Computed values

Hg₃Ge₂O₅ in C2
functional: DFT-r2SCAN
atomic volume: 17.9 Å³ per atom

Na-Bi compound Na₅Bi₄ in Immm
functional: r²SCAN+rVV10
atomic volume: 27.7 Å³ per atom

Sc-Ti-Cu-Be compound ScTiCuBe₃ in R3m
functional: DFT-r2SCAN
atomic volume: 12.4 Å³ per atom

CuAlSn₂P₄ (copper aluminum tin phosphide) in I4̄2m
functional: r²SCAN+rVV10
atomic volume: 21.8 Å³ per atom